Simulation summary

formula, space group, method, result
In₃MgO, "Pm3̄m, cubic", MACE-MPA-0 (machine-learned potential), bulk modulus K 23 GPa
Mg₂RbCsP₂, "P4mm, tetragonal", PET-MAD-S 1.6 (machine-learned potential), GH 19.65 GPa; E_VRH 46.34 GPa; second-order elastic constant C11 70.79 GPa; second-order elastic constant C12 5.88 GPa; second-order elastic constant C13 12.88 GPa; second-order elastic constant C33 27.88 GPa